Q: What does hybrid DFT (HSE06) give for Cu2ZnZrSe4 [I-42m]?
A: The computed direct band gap is 1.803 eV.

Q: What does PBEsol+D3(BJ) give for MgCdZn2TeS3 [Cm]?
A: The electron band mass is 0.15 m0.

Q: What does DFT (PBEsol) give for MgSeO4 [Pmn21]?
A: The electron band mass is 0.48 m0.

Q: What does PET-OMat-S (machine-learned potential) give for Y4GePTe2 [P2/m]?
A: The cell volume per atom is 26.8 Å³ per atom.